Computed values

GeRu2O6 in P-421m (no spin) was studied in DFT (r2SCAN), where its crystal density equals 6.81 g/cm^3, its cohesive energy equals 5.11 eV per atom and its DOS(E$_{F}$) equals 0.29 per eV per atom. Within DFT (r2SCAN), LaTi$_{4}$Pd$_{2}$ in No. 129 (remark: the magnetic order is undecided) is found to have a site magnetic moment (max.) of 0.81 Bohr magnetons, a volume magnetization μ$_{0M}$ of 0.12 T, a magnitude of the spin polarization at the Fermi level of 20 % and a lowest energy among non-FM spin configurations, referenced to FM of -19 meV per magnetic atom.